First-principles data

formula & symmetry & system & theory & volume [Å³ per atom] \\
\hline
ordered Hf0.8Zr0.2S1.2Se0.8 & P3m1 & at 2 GPa & HSE06+D3 & 22.4 \\